Q: What does r2SCAN+rVV10 give for HNMe2 adsorbed on bare monoclinic HfO2(-111) (coverage 0.76 × 10¹⁴ cm⁻², molecular state)?
A: The shortest bond from adsorbate N to surface Hf is 2.37 angstrom, the maximum change in C–N bond length upon adsorption is 0.022 angstrom, the maximum change in C–H bond length upon adsorption is -0.014 angstrom and the maximum change in N–H bond length upon adsorption is 0.012 angstrom.